r²SCAN gives W₂TaKSi₆N₁₂ [No. 189] a formation energy of -1.17 eV/atom. r²SCAN+rVV10 predicts that the Cd₂PmF₇(0001) surface [No. 2] (remark: 4f levels left out) has an ionization potential of 8.40 eV. HSE06+D3 gives As₂₃Se₂S₂₄Br₂₃ [No. 1] a mean atomic volume of 24.6 Å³ per atom. derived from HSE06, and from the study of doping limits (r²SCAN+rVV10, against HSE06's band edges) predicts that Be₄PTe₂I [No. 121] has a separation of the n-type and p-type Fermi-level pinning energies of 0.49 eV. r²SCAN+rVV10 predicts that Nb₂SnTlS₄ [No. 25] has a magnetic moment of 0.00 μ_B/atom. r²SCAN gives Zr₈C₃N₂ [No. 12] a mean atomic volume of 15.7 Å³ per atom. HSE predicts that RbSbTe₂ [No. 119] has a computed band gap of 1.56 eV. r²SCAN+D4 gives Ga2CrTe3 [R3m] (remark: the magnetic order is undecided) a highest magnetic moment on any atom of 3.68 μB, a magnetic polarization J of 0.00 T, a magnitude of the spin polarization at the Fermi level of 0.00 % and a FM stabilisation energy against the most favourable competing order of -2 meV per magnetic atom. r²SCAN predicts that BiZr₃ [No. 63] has a formation energy of -0.30 eV/atom. r²SCAN gives Al₂USi [No. 123] a highest magnetic moment on any atom of 1.99 μB, a magnetic polarization J of 0.00 T, a magnitude of the spin polarization at the Fermi level of 0.00 % and a FM stabilisation energy against the most favourable competing order of -131 meV per magnetic atom. r²SCAN gives CuPdFe₂ [No. 99] a magnetic moment of 1.55 μ_B/atom. r²SCAN predicts that SnTa2F12 [P213] has a ρ of 5.04 g/cm³, a decomposition energy (negative if stable) of 5 meV/atom and an atomisation energy per atom of 5.22 eV/atom. r²SCAN+rVV10 predicts that CoTa₂F₁₂·2H₂O [No. 2] has a mean atomic volume of 12.2 Å³ per atom. r²SCAN+rVV10 gives NbTeSI₂ [No. 2] a modulus of elasticity in shear of 13 GPa and a Young's modulus of 33 GPa. r²SCAN+rVV10 gives the MgBa₂Te₃(001) surface [No. 62] (remark: from the mean of two faces 0.8 eV apart) a semilocal IP of 4.84 eV and an electron affinity at the semilocal level of 2.96 eV. r²SCAN+rVV10 gives Ba₂NF [No. 166] a bulk elastic modulus of 56 GPa. r²SCAN predicts that NiSc₄Si₈ [No. 25] has a ρ of 3.64 g/cm³, a decomposition energy (negative if stable) of 69 meV/atom, an atomisation energy per atom of 5.05 eV/atom and a total DOS at the Fermi energy of 0.27 per eV per atom. r²SCAN predicts that Al₄BeAs₄Te [No. 44] has a formation energy of -0.58 eV/atom. r²SCAN predicts that AgRuMn₂ [No. 139] has a mean atomic volume of 14.7 Å³ per atom. r²SCAN+U predicts that the VCr₅Ba₆O₂₄(001) surface [No. 11] (on: anion) has a H adsorption energy at an anion site of -2.89 eV. r²SCAN+rVV10 predicts that Ta3SiTe6 [Pnma] has a formation energy of -0.45 eV/atom. r²SCAN gives Mo₈Al₃N₁₆ [No. 10] a modulus of elasticity in shear of 78 GPa and a Young's modulus of 207 GPa. r²SCAN predicts that Ti₇N₈ [No. 225] has a formation energy of -1.83 eV/atom. r²SCAN+rVV10 predicts that ZnInGaSnAs2P2 [P1] has an E_b (hydrogenic donor) of 4.9 meV, an a_B* of a hydrogen-like donor of 108.0 Å and a static permittivity ε_s in the screened Coulomb potential of a point charge of 13.6.